DFT results

## CuNiMnIn (space group P4/nmm), (1,1) superlattice
PBEsol results
enthalpy of formation: 0.01 eV atom⁻¹

## PdPtGeSi (space group Pm), 1 + 1 superlattice
PET-MAD-S 1.6 (machine-learned potential) results
GH: 59.38 GPa
Young's modulus E in the Hill approximation: 156.6 GPa
highest zone-center phonon frequency of the computed cell: 345.4 cm-1

## CsRbSn2Br6 (space group P4/mmm), (1,1) superlattice
LDA results
B0: 25 GPa

## LaYH2O4 (space group P-1), (2,2) superlattice
PBE results
enthalpy of formation: -2.59 eV atom⁻¹

## Mg2Zn2SSe2Te (space group P-421m), 2 + 2 superlattice
PBE results
harmonic mean of the directional hole effective masses: 0.421 m_0

## LaLuGeI2, 2D form, 2L, parallel orientation, I eclipsing I
PBE+D3(BJ) results
unit-cell parameter a: 4.273 angstrom
mean nearest-neighbour (NN) spacing: 3.025 angstrom
thickness d from the bottommost to the topmost atom: 18.49 angstrom
centre-to-centre interlayer spacing: 11.26 angstrom

## BiSbS3, 2D form, 2L, parallel orientation, S eclipsing S
PBE+D3(BJ) results
remark: doubtful
ionisation energy: 6.03 eV

## BiSbTe3, 2D form, bilayer, one layer rotated by 180°, Te over deeper-lying Te
PBE+D3(BJ) results
adhesion energy between the two layers: 0.438 J/m²